Formula  Symmetry  Functional  Remark  Result
Ca2GeTe3  P-3m1  r²SCAN  doubtful  hole mass (harmonic mean over directions) 1.323 m_e
O3VZn  Cmcm  LDA  -  hole mass (harmonic mean over directions) 7.482 m_e; largest spin moment on one atom 0.970 μB